| crystal | case | theory | remark | ²⁹Si isotropic hyperfine coupling constant [MHz] | axial component b of the ²⁹Si hyperfine tensor (A∥ = a + 2b) [MHz] |
|---|---|---|---|---|---|
| zinc-blende carborundum | substitutional B impurity at the C site complexed with the C vacancy (BC–VC), 3C polytype, charge 0, spin 1/2, about Cs symmetry, nucleus: Si with 3 C at 1.87 to 1.92 Å, with the most spin | HSE06 | the isotropic part lacks core polarization | -159 | -20.8 |
| elemental silicon | Cu interstitial (Cuᵢ), charge 0, spin 1/2, about Td symmetry, nucleus: Si with 4 Si at 2.35 to 2.36 Å, 9.73 Å from the atom with the most spin, mean of 12 alike | r2SCAN on HSE06 geometries | probably depends on the cell's size; the isotropic part lacks core polarization | -3.59 | -0.32 |